Crystal & Symmetry & Case & experiment & Method & Remark & Result \\
\hline
ZnLiNaTe$_2$ & P3m1, no. 156 & - & - & DFT (LDA) & - & hole conductivity effective mass (directional harmonic mean) 0.339 m_0 \\
Se & P3121 & +0.75% shear strain between [11-20] and [0001] & unstrained Se (P3121): band gap = 1.8 eV (0 K) & HSE06+D3(BJ) & - & computed electronic band gap 1.13 eV \\
FeSi-type RuGe & - & +2% uniaxial strain along [111], other dimensions held & - & DFT (r2SCAN) & - & E$_{strain}$ 5.754 meV atom⁻¹; σ (uniaxial, tension positive) 6.561 GPa \\
Sn$_2$Ti$_2$Te$_3$SSe$_4$ & P1, no. 1 & +3.6% shear strain between [010] and [001] & - & DFT (r2SCAN) & - & E$_{strain}$ 1.402 meV atom⁻¹; shearing stress (τ) 0.376 GPa \\
VP$_2$ & C2/m, no. 12 & -1.6% uniaxial strain along [001] & - & DFT (PBEsol) & without LO-TO splitting & highest optical phonon frequency at Γ 470 cm⁻¹ \\
W$_3$V$_2$Ta & Amm2, no. 38 & - & - & DFT (PBEsol) & - & bulk modulus 256 GPa \\
Cd3SSeTe & P3m1 & - & - & B1WC & - & computed electronic band gap 0.86 eV \\
SnZnCu$_2$S$_2$Se$_2$ & C2, no. 5 & - & - & DFT (PBEsol) & - & Voigt–Reuss–Hill shear modulus 27.95 GPa; VRH-averaged elastic modulus E 74.32 GPa; Voigt-Reuss-Hill Poisson ratio ν$_{VRH}$ 0.329; longitudinal sound velocity v$_l$ (polycrystalline) 4.561 km s⁻¹; isotropic aggregate V$_S$ 2.301 km s⁻¹; Debye temperature from elastic wave velocities 278.5 K \\
NbTaBa$_2$O$_6$ & Fm$\bar{3}$m, no. 225 & - & - & PET-OMAD-S (machine-learned potential) & - & isotropic aggregate V$_S$ 3.434 km s⁻¹; Debye temperature from elastic wave velocities 477.7 K \\
Pt$_2$Mo & I4/mmm, no. 139 & - & - & DFT (PBEsol) & - & (ρλ)_c 33.84 10⁻¹⁶ Ω m² \\
Ni2SnPbO6 & R3 & - & - & rev-vdW-DF2+U & - & highest spin magnetic moment among all atomic sites 1.758 μ_B \\
alpha-AlF$_3$ & - & - & static permittivity = 6 & r2SCAN+D3(BJ)-ATM & - & low-frequency dielectric constant 4.8 \\